Computed values

crystal & space group & system & functional & remark & result & experiment \\
\hline
zinc metavanadate (ZnV2O6) & Amm2 & - & PBEsol & - & ΔH_f -2.11 eV per atom & - \\
Co3Mn & R-3m & - & optB86b-vdW & doubtful: it includes the strain energy of another functional's geometry & ΔH_f 0.18 eV per atom & - \\
gallium niobate (GaNbO4) & I-4m2 & - & PBEsol & - & min. optical phonon freq. at Γ (imag. as negative) 128.8 cm^-1; one-third of the trace of the high-frequency dielectric tensor 5.431; n_∞ (orientational average) 2.330; birefringence Δn (n_e − n_o) -0.021 & - \\
stannous bromide (SnBr2) & C2/m & +0.75% uniaxial strain along [100] & rVV10 & without LO-TO splitting & highest-frequency Γ mode without LO–TO splitting 152 cm^-1 & - \\
GaRhS & Pmn2_1 & - & HISS & - & atomic volume 16.0 Å³/atom & - \\
NbV2In & P4/mmm & - & r²SCAN & - & density of electronic states g(E) within roughly 0.4 eV on either side of the Fermi level 0.796 states/eV per atom; highest zone-center phonon frequency of the computed cell 284.4 cm^-1; Nb3In–V3In mixing energy (P4/mmm endmembers as reference) 41.44 meV per atom & - \\
Fe3PdB2 & Fmm2 & - & HSE06 & - & calculated bandgap 0.00 eV & - \\
AgCdSc2 & P4/mmm & - & r²SCAN & - & min. optical phonon freq. at Γ (imag. as negative) 82.35 cm^-1 & - \\
aluminum nitride (AlN) & Fm-3m & -3.6% biaxial strain in the (001) plane, other dimensions held & HSE06+BSE & - & refractive index at λ = 589 nm from the Bethe–Salpeter equation 2.314 & unstrained AlN (P63mc): refractive index = 2.15 (infrared) \\
W4GaC2As & P-6m2 & - & optB88-vdW & - & density of electronic states g(E) within roughly 0.2 eV on either side of the Fermi level 0.565 states/eV per atom & - \\
AsMg2PSr & P3m1 & 1 + 1 superlattice & PBEsol+D3 & - & hole conductivity effective mass (directional harmonic mean) 0.281 m_e & - \\
8H-silicon carbide & - & -1.5% uniaxial strain along [0001] & PBEsol & - & total energy per atom referenced to zero strain 3.997 meV per atom; uniaxial stress (tension positive) -8.220 GPa & - \\